Calculated properties

hcp Ru asymmetric 77° GB (9 -5 -4 -3)/(-3 8 -5 -7) with interstitial O, MLFF-screened site, rank 110 out of 116 counting from the most stable, areal solute concentration 1.09 atoms/nm²
functional: r2SCAN meta-GGA
remark: not checked against measurements
segregation energy relative to the most stable bulk Ru site (negative = bound): -0.04 eV